1. SrAg2 [Imma], (101) surface, ending in Sr over 2 Ag: DFT (r2SCAN) E_surf 0.86 J/m^2
2. BaCaCrF7 [P2/c], (010) surface, ending in half a plane of F over 2 F: r²SCAN+U E_surf 0.59 J/m^2
3. OsAl [Pm-3m], (110) surface, ending in OsAl over OsAl: DFT (r2SCAN) E_surf 2.65 J/m^2
4. half-Heusler LiCdAs, (100) surface plane, half a plane of LiCd termination above As: DFT (r2SCAN) E_surf 0.84 J/m^2
5. Y₂Al₃Si₂ [C2/m], (001) surface plane, half a plane of Al termination above Al and Y: DFT (r2SCAN) E_surf 1.16 J/m^2
6. SrV₃O₇ [Pnma], (110) surface plane, O termination above V: r²SCAN+U E_surf 0.89 J/m^2
7. CdTlSb [Pnma], (101) surface, ending in 2 Tl over Sb: r²SCAN+rVV10 E_surf 0.48 J/m^2
8. Ti2Ni2GaSb [I-42d], (001) surface, ending in half a plane of Ni over Ti: DFT (r2SCAN) E_surf 2.17 J/m^2
9. ScNiAl₂ [Cmcm], (001) surface plane, Al termination above ScNi: DFT (r2SCAN) E_surf 2.07 J/m^2
10. As₂Se₃ [C2/m], (100) surface plane, Se termination above As: r²SCAN+rVV10 E_surf 0.20 J/m^2
11. LaYbSe₃ [Cmcm], (010) surface plane, half a plane of La termination above 2 Se: r²SCAN+rVV10 E_surf 1.04 J/m^2
12. Hf₂Pd₂InBi [I4̄2d], (110) surface plane, Hf₂Pd₂InBi termination above Hf₂Pd₂InBi: DFT (r2SCAN) E_surf 1.65 J/m^2
13. TbFe₂Si₂ [I4/mmm], (103) surface plane, Fe termination above Si: DFT (r2SCAN) E_surf 1.63 J/m^2
14. CaIr₂ZnSi [P4/nmm], (100) surface plane, CaIr₂ZnSi termination above CaIr₂ZnSi: DFT (r2SCAN) E_surf 1.70 J/m^2
15. AlB2-type TiB2 [P6/mmm], (10-11) surface, ending in B over Ti: DFT (r2SCAN) E_surf 3.24 J/m^2
16. rock-salt MnN [Fm3̄m], (210) surface plane, half a plane of MnN termination above MnN: DFT (r2SCAN) E_surf 1.49 J/m^2